Crystal  Case  Method  Remark  Initial-state part of the Zr 3d shift (relative to Zr on La's site at charge +1) [eV]
hexagonal La₂O₃  vacancy–Zr defect pair (V(O)–Zr(La)), charge +1, on the O site with 6 La at 2.73 Å, atom: Zr with 5 O at 2.05 to 2.23 Å, part of the defect  r²SCAN ΔSCF  such values missed their lab check, which had only other elements  -0.25